Simulation summary

crystal & symmetry & method & result \\
\hline
GaHfSe3 & P-3m1, trigonal & r2SCAN+rVV10 & formation energy per atom -1.20 eV per atom \\
S5SrZn4 & P2_13, cubic & r2SCAN+rVV10 & ρ_calc 4.07 g/cm^3; formation energy ΔEcp relative to the most competing phases 87 meV/atom; crystal binding energy relative to isolated atoms 3.60 eV per atom \\